Calculated properties

Task: estimate the B2GP-PLYP-D3(BJ)//ωB97X-D3(BJ) result for gaseous Sc(NH2)(NEtMe)2 (name: amidobis(ethylmethylamido)scandium) (remark: not checked against measurements).
Answer: IE_v 7.60 eV, adiabatic ionisation potential (AIP) for forming the rearranged cation 6.84 eV, electron affinity (adiabatic) 0.17 eV and vertical detachment energy of the anion 0.44 eV

Q: What does B2GP-PLYP-D3(BJ)//ωB97X-D3(BJ) give for gaseous Ga(OH)(Me-amd)2 (name: bis(N,N'-dimethylacetamidinato)(hydroxo)gallium) (remark: not checked against measurements)?
A: The IE_v is 7.54 eV and the IE_ad is 7.08 eV.

Task: estimate the ωB97M-V//ωB97X-D3(BJ) result for gaseous VH(OEt)3 (name: triethoxohydridovanadium) (remark: not checked against measurements).
Answer: IE_v 7.71 eV, adiabatic ionisation potential (AIP) for forming the rearranged cation 6.09 eV, vertical electron affinity 0.59 eV, electron affinity (adiabatic) 1.63 eV and vertical detachment energy of the anion 2.43 eV

Task: estimate the CCSD(T)//ωB97X-D3(BJ) result for gaseous SiF3(OSiMe3) (name: trifluoro(trimethylsiloxy)silane) (remark: not checked against measurements).
Answer: IE_v 11.05 eV and IE_ad 9.85 eV

Q: What does CCSD(T)//ωB97X-D3(BJ) give for gaseous RuCpEt (name: (cyclopentadienyl)(ethyl)ruthenium) (remark: not checked against measurements)?
A: The IE_v is 6.89 eV, the IE_ad is 6.61 eV, the vertical electron affinity is 0.21 eV, the electron affinity (adiabatic) is 0.49 eV and the vertical detachment energy of the anion is 0.61 eV.

Q: What does r²SCAN-D4//ωB97X-D3(BJ) give for gaseous Cu(nacnac)(N2) (name: (N,N'-dimethyl-2,4-pentanediiminato)(dinitrogen)copper) (remark: not checked against measurements)?
A: The IE_v is 6.64 eV and the IE_ad is 6.62 eV.

Q: What does r²SCAN-D4//ωB97X-D3(BJ) give for gaseous Pd(acac)2 (name: bis(acetylacetonato)palladium) (remark: not checked against measurements; this method's vertical and adiabatic electronic energies are in an impossible order, so at least one is poor)?
A: The IE_v is 7.33 eV and the IE_ad is 7.40 eV.

Q: What does PBE0-D3(BJ)//ωB97X-D3(BJ) give for gaseous GaMe2(hmds) (name: (bis(trimethylsilyl)amido)dimethylgallium)?
A: The IE_v is 7.95 eV.

Q: What does CCSD(T)//ωB97X-D3(BJ) give for gaseous SnCl3(NCO) (name: trichloro(isocyanato)tin) (remark: not checked against measurements)?
A: The IE_v is 11.54 eV, the IE_ad is 10.90 eV, the vertical electron affinity is 1.14 eV, the electron affinity (adiabatic) is 2.44 eV and the vertical detachment energy of the anion is 3.82 eV.

Task: estimate the CCSD(T)//ωB97X-D3(BJ) result for gaseous Zn(SiCl3)Cl (name: chloro(trichlorosilyl)zinc) (remark: not checked against measurements).
Answer: IE_v 10.61 eV, IE_ad 9.95 eV, vertical electron affinity 0.22 eV, electron affinity (adiabatic) 1.25 eV and vertical detachment energy of the anion 2.43 eV

Task: estimate the r²SCAN-D4//ωB97X-D3(BJ) result for gaseous TaCl3(OiPr)2 (name: trichlorodiisopropoxotantalum) (remark: not checked against measurements).
Answer: IE_v 9.56 eV, IE_ad 8.92 eV, vertical electron affinity 0.89 eV, electron affinity (adiabatic) 1.31 eV and vertical detachment energy of the anion 1.71 eV

Q: What does r²SCAN-D4//ωB97X-D3(BJ) give for gaseous YPhCl2 (name: dichloro(phenyl)yttrium) (remark: not checked against measurements)?
A: The IE_v is 8.90 eV, the adiabatic ionisation potential (AIP) for forming the rearranged cation is 7.60 eV, the vertical electron affinity is 1.04 eV, the adiabatic electron affinity (AEA) for forming the rearranged anion is 1.29 eV and the VDE (rearranged anion) is 1.49 eV.

Q: What does CCSD(T)//ωB97X-D3(BJ) give for gaseous GaMe(NHtBu) (name: (tert-butylamido)(methyl)gallium) (remark: not checked against measurements)?
A: The IE_v is 7.18 eV, the IE_ad is 5.89 eV, the vertical electron affinity is 0.82 eV, the electron affinity (adiabatic) is 1.29 eV and the vertical detachment energy of the anion is 1.63 eV.

Task: estimate the CCSD(T)//ωB97X-D3(BJ) result for gaseous BCl2(dmae) (name: dichloro(2-dimethylaminoethoxy)borane) (remark: not checked against measurements).
Answer: IE_v 9.98 eV and IE_ad 9.37 eV

Q: What does ωB97M-V//ωB97X-D3(BJ) give for gaseous PMe2(tBu) (name: (tert-butyl)dimethylphosphine)?
A: The IE_v is 8.21 eV.

Q: What does B2GP-PLYP-D3(BJ)//ωB97X-D3(BJ) give for gaseous GeCl3(hfac) (name: trichloro(hexafluoroacetylacetonato)germane) (remark: not checked against measurements)?
A: The IE_v is 10.81 eV, the IE_ad is 9.97 eV, the vertical electron affinity is 1.41 eV, the electron affinity (adiabatic) is 2.75 eV and the vertical detachment energy of the anion is 3.44 eV.

Task: estimate the r²SCAN-D4//ωB97X-D3(BJ) result for gaseous AsMe2(OtBu) (name: (tert-butoxy)dimethylarsine) (remark: not checked against measurements).
Answer: IE_v 8.23 eV and IE_ad 7.77 eV

Q: What does r²SCAN-D4//ωB97X-D3(BJ) give for gaseous BMe3(NHMe2) (name: (dimethylamine)trimethylboron) (remark: not checked against measurements)?
A: The IE_v is 9.01 eV and the IE_ad is 7.94 eV.